PBEsol on rescaled r²SCAN geometries predicts that the V_Al–Br complex in tetragonal Al3 Ru2 (I4/mmm) (lowest-energy Al site) (remark: not checked against measurements; the small cell strains the interstitial, raising its energy) has a log10 of the vacancies per host atom needed to trap half of the Br (100 °C) of -83.4, a log10 of the vacancies per host atom needed to trap half of the Br (400 °C) of -46.5 and a log10 of the vacancies per host atom needed to trap half of the Br (800 °C) of -29.4.